PBEsol gives B_Si (site 1 of 6) in ordered Sn0.5Si3Ge1.5C2 [P1] (1 in 18) a density of states within about 0.4 eV of the Fermi energy of 0.162 states/eV per atom.
HSE06 gives a neutral Y interstitial in YZnGa2 [P4/mmm] (32-atom cell) a density of states within about 0.4 eV of the Fermi energy of 0.360 states/eV per atom.
r²SCAN+SOC predicts that neutral Pd_Ga in Ga2AgPd2Sc [P-3m1] (36-atom cell) has a density of states within about 0.4 eV of the Fermi energy of 0.411 states/eV per atom.
PBEsol gives gamma titanium aluminide a density of states within about 0.4 eV of the Fermi energy of 0.895 states/eV per atom.
HSE06 gives BiSn2Au3 [P2_1/m] a density of states within about 0.4 eV of the Fermi energy of 0.363 states/eV per atom.
PBEsol gives Pb substituting for Cd in CdO [Fm-3m] (1 in 16) a density of states within about 0.4 eV of the Fermi energy of 0.038 states/eV per atom.
PBEsol predicts that neutral Y_Ga in Ga2Y2Mg [P4/mbm] (30-atom cell) has a density of states within about 0.4 eV of the Fermi energy of 0.669 states/eV per atom.
r2SCAN predicts that Se substituting for P in BaMnP [P4/nmm] (1 in 8) has a density of states within about 0.4 eV of the Fermi energy of 0.582 states/eV per atom, a near-EF spin polarization of -26.17 %, a net spin magnetic moment per cell of 13.86 μ_B and a largest local spin magnetic moment μ_spin of 2.100 μ_B.
BEEF-vdW predicts that neutral V_In in ordered Sc2In0.5Ga0.5N [P-6m2] (32-atom cell) has a density of states within about 0.4 eV of the Fermi energy of 0.569 states/eV per atom.
PBEsol gives Zr10Si7 [P-31m] a density of states within about 0.4 eV of the Fermi energy of 0.613 states/eV per atom.
MS-B86bl gives ordered Mg2IrGe0.5Si0.5 [P-6m2] a density of states within about 0.4 eV of the Fermi energy of 0.273 states/eV per atom.
HISS gives Pb2Ru [I4/mcm] a density of states within about 0.4 eV of the Fermi energy of 0.475 states/eV per atom, a Hill shear modulus of 45.77 GPa, a VRH Young's modulus of 120.4 GPa, an elastic stiffness coefficient c11 of 191.3 GPa, an elastic stiffness coefficient c12 of 81.81 GPa and an elastic stiffness coefficient c13 of 65.74 GPa.
r2SCAN gives neutral H_i in AlCr3FeMgO8 [R3m] (28-atom cell) (remark: not the ground state; doubtful: the run may have ended in a false, metastable or unconverged electronic or spin state) a density of states within about 0.4 eV of the Fermi energy of 0.190 states/eV per atom and a near-EF spin polarization of -96.30 %.
AM05 gives Ag5Pt3 [P4/mmm] a density of states within about 0.4 eV of the Fermi energy of 0.738 states/eV per atom.
r²SCAN+SOC predicts that In_Ge in AlTa6Ge [Pm-3] (1 in 4) has a density of states within about 0.4 eV of the Fermi energy of 0.997 states/eV per atom.
HSEsol gives neutral Ir_Ni in NiIr6Ru [P4/mmm] (32-atom cell) a density of states within about 0.4 eV of the Fermi energy of 0.730 states/eV per atom.
PBEsol predicts that neutral In_i in In5PtZr [P4/mmm] (28-atom cell) has a density of states within about 0.4 eV of the Fermi energy of 0.486 states/eV per atom.
PBEsol predicts that Sb substituting for As in MgPt5As [P4/mmm] (1 in 4) has a density of states within about 0.4 eV of the Fermi energy of 0.446 states/eV per atom.
r2SCAN predicts that Cu11SbAs4Se16 [P1] has a density of states within about 0.4 eV of the Fermi energy of 0.438 states/eV per atom.
AM05 gives La2Pd4Al3Si [P-4m2] a density of states within about 0.4 eV of the Fermi energy of 0.629 states/eV per atom.
r2SCAN predicts that Ga2Zn3AlCu10 [Amm2] has a density of states within about 0.4 eV of the Fermi energy of 0.246 states/eV per atom.
r2SCAN predicts that W substituting for Co in TaCo2Al [Fm-3m] (1 in 16) has a density of states within about 0.4 eV of the Fermi energy of 0.304 states/eV per atom, a near-EF spin polarization of 67.17 %, a net spin magnetic moment per cell of 13 μ_B and a largest local spin magnetic moment μ_spin of 1.231 μ_B.
r²SCAN+rVV10 predicts that neutral V_Sc (13-fold site) in Sc3Ge2 [R-3] (30-atom cell) has a density of states within about 0.4 eV of the Fermi energy of 0.544 states/eV per atom.
HSE06 gives neutral H_i in CuAu11Sr [P-1] (26-atom cell) a density of states within about 0.4 eV of the Fermi energy of 0.215 states/eV per atom.
PBEsol predicts that Ge_Ga in MAX-phase GaTa2C (1 in 8) has a density of states within about 0.4 eV of the Fermi energy of 0.366 states/eV per atom.
r²SCAN+D3(BJ) gives Mg substituting for Nb (5-fold site) in γ-Nb4N3 [I4/mmm] (12.5% Mg) a density of states within about 0.4 eV of the Fermi energy of 0.338 states/eV per atom.
HSE06 predicts that Sr_Ca in Pd2CaSb [Pnma] (1 in 8) has a density of states within about 0.4 eV of the Fermi energy of 0.223 states/eV per atom.
HSE06 predicts that Hf5TiRh8In2 [P2/m] has a density of states within about 0.4 eV of the Fermi energy of 0.493 states/eV per atom.
PBEsol predicts that Al8Sc3La [Cm] has a density of states within about 0.4 eV of the Fermi energy of 0.593 states/eV per atom.
HSE06 gives Ga_Si (site 1 of 2) in MoTa2Si2C5 [P3m1] (1 in 8) a density of states within about 0.4 eV of the Fermi energy of 0.319 states/eV per atom.
r2SCAN gives neutral W_Mo (next to 1 Mo and 7 W) in Mo3W8Ta [C2/m] (36-atom cell) a density of states within about 0.4 eV of the Fermi energy of 0.437 states/eV per atom.
r2SCAN predicts that a neutral Li interstitial in Lu6RuO12 [R-3] (38-atom cell) has a density of states within about 0.4 eV of the Fermi energy of 0.367 states/eV per atom, a near-EF spin polarization of 41.75 %, a net spin magnetic moment per cell of 5.007 μ_B and a largest local spin magnetic moment μ_spin of 1.746 μ_B.